{"compound": "SrSnP", "space_group": "P4/nmm", "system": "(100) face, 6.5 Å film", "method": "revPBE", "work function Φ [eV]": 2.88}
{"compound": "LiAg3", "space_group": "I4/mmm", "system": "(100) surface, 7.9 Å film", "method": "DFT-LDA", "work function Φ [eV]": 4.16}
{"compound": "TaN", "system": "(10-10) film, about 7 Å thick, with Ru for the outermost Ta", "method": "DFT-LDA", "work function Φ [eV]": 4.94}
{"compound": "ordered NiGe0.5Si0.5", "space_group": "P21/m", "system": "(010) face, 3.4 Å film", "method": "GGA-PBE", "work function Φ [eV]": 4.54}
{"compound": "Ba4HgCdSn2", "space_group": "R-3m", "system": "(10-10) face, 8.7 Å film", "method": "GGA-PBE", "work function Φ [eV]": 2.75}
{"compound": "rhombohedral molybdenum diboride", "system": "(11-20) face, 4.5 Å film", "method": "GGA-PBE", "work function Φ [eV]": 4.87}
{"compound": "AgRu", "space_group": "P-6m2", "system": "(11-20) face, 6.7 Å film", "method": "RPBE", "work function Φ [eV]": 4.20}
{"compound": "VSn2", "space_group": "Fddd", "system": "(010) face, 9.5 Å film", "method": "GGA-PBEsol", "work function Φ [eV]": 4.18}